Simulation summary

the aqueous cleavage of the Si-O bond of SiH-O at a corner of the cage Si4O6, whose other corners bear H (a cluster model of hydrogen silsesquioxane) by OH⁻, 3 further explicit waters, etchant at 1 mol/L, associative path | PBE0-D3(BJ)/SMD//B3LYP-D4 (remark: this method missed its lab check; the change with temperature is unreliable; rough, as its top isn't a saddle) | log10 k (Eyring, per bond, k in s⁻¹, 80 °C, 1 M etchant): 4.6
Al at the coincidence interface of Mo(110) with O-terminated α-quartz SiO2(0001), one solute atom per 1.19 nm², matched at 17:6 surface cells, rotated by 4.7°, SiO2 strained by -0.9% and -4.3% | r2SCAN (remark: this method missed its lab check; an idealized interface, with no sites tried inside the SiO2; the partner has distorted; the conductor would break within itself first; the fracture surfaces are metastable; the bare oxygen-rich face may have a lower form) | change in Griffith work of interfacial separation per solute atom (Rice-Wang, negative if embrittling), solute on the molybdenum fracture surface: -0.23 eV | change in the Griffith work of interfacial separation due to the solute (solute on the Mo fracture surface): -0.03 J m⁻²
monoclinic HfO2, (N_{i} + Sn_{Hf}) complex, charge 0, at a 3-fold site of O, C1 symmetry, local vibrational mode: the only one, mainly a stretch of O-N | RPBE at r²SCAN's lattice (remark: its lab check passed, but had no case like this) | ω_harm: 1152 cm⁻¹
wurtzite AlN (P63mc), Ge on N's site, net spin 1 μB at charge 0 and 0 μB at charge -1 | HISS (remark: from an extrapolated curve; such barriers missed their lab check, and real ones can be far lower) | classical hole capture barrier at charge -1 from the configuration coordinate diagram: 2.47 eV
[Cr(C2H4O7P2)(H2O)4]⁻(aq), octahedral, quartet, ligand bound by 2 phosphoryl O, protonated at alcohol O; ligand, in any protonation state: 1-hydroxyethane-1,1-diphosphonate | B3LYP-D4/C-PCM with no outer waters | maximum harmonic frequency ω_max: 3808 cm⁻¹
the gas-phase dissociation SnMe2(iPr)⁻ → SnMe(iPr)⁻ + CH3 | ωB97M-V//ωB97X-D3(BJ) (remark: not checked against measurements) | dissociation energy at 0 K: 2.54 eV
non-crystalline In–Ga–Zn oxide with [In]:[Ga]:[Zn] = 2:2:1, In atom (bonded to 4 O at 2.02 to 2.12 Å), non-defective cell, melt-quench realization 3 | LAK on r²SCAN geometries (remark: such values missed their lab check, which had only other elements; a learned potential made the glass) | QCC C_Q for In-115: 342 MHz
SnS-structured monolayer GeS, at +4% strain along the armchair axis with the other axis held, uniform polarization reversal at fixed lattice | LDA (remark: not checked against measurements) | switching barrier Eb: 151.71 meV per 4-atom cell
free pair of neutral oxygen and iodine atoms, lowest-energy electronic solution found, classical scattering integral over the repulsive part of the pair potential, energy as ECM | scalar-relativistic r²SCAN (remark: not checked against measurements) | momentum-transfer cross section at 100 eV: 3.17 Å² | momentum-transfer cross section at 300 eV: 1.90 Å² | momentum-transfer cross section at 1000 eV: 0.921 Å² | momentum-transfer cross section at 3000 eV: 0.420 Å²
gas-phase reaction (CF3CO)2O⁻ → CF3C(O)OC(O)CF2 + F⁻, parent molecule: trifluoroacetic anhydride | ωB97M-V//ωB97X-D3(BJ) (remark: not checked against measurements) | dissociation energy at 0 K: 2.75 eV
dissociative electron ionisation of an isolated BH3 molecule giving neutral BH2, H⁺ and 2 outgoing electrons | r²SCAN-D4//ωB97X-D3(BJ) (remark: not checked against measurements) | 0 K thermochemical threshold energy: 17.89 eV
gas-phase dissociative ionization e⁻ + Y(iPr-fmd) → Y⁺ + iPr-fmd + 2 e⁻, iPr-fmd: N,N'-diisopropylformamidinato | ωB97M-V//ωB97X-D3(BJ) (remark: not checked against measurements; a ground state's spin is unsure; spin-contaminated) | 0 K thermochemical threshold energy: 10.75 eV
gaseous [Cd(OMe)2]2 | PBE0-D3(BJ) | shortest Cd-O distance, centre to ligand: 1.992 Å | longest Cd–O distance from central atom to ligand: 2.171 Å | IAO partial charge of the central Cd atom: 1.45 e | q(Cd) of the central atom from Bader analysis: 1.26 e | through-space distance between the two central atoms: 3.341 Å
gas-phase reaction Rh(Me-amd)(CO)2 → Rh(Me-amd)(CO) + CO, Me-amd: N,N'-dimethylacetamidinate | ωB97M(2)//PBE0-D3(BJ) (remark: not checked against measurements) | enthalpy change for the reaction at 298 K: 221.9 kJ/mol
calcium-substituted bulk Al0.75Sc0.25N in the graphite-like hexagonal phase (sheets held planar, 18.8% of cations substituted, compensated by removing 6.25% of the nitrogen), no applied stress, one SQS realization with cell contents Al27Sc12Ca9N45 | PBEsol (remark: not checked against measurements) | unit-cell parameter a: 3.546 Å | lattice constant c: 4.367 Å
SiCl2 adsorbate on the clean (110) surface of tungsten, molecularly adsorbed at 0.88 per nm² | vdW-DF2 (remark: at best metastable, as a reacted form is lower in r2SCAN+rVV10) | length of the shortest adsorbate-to-surface Si-W bond: 2.48 Å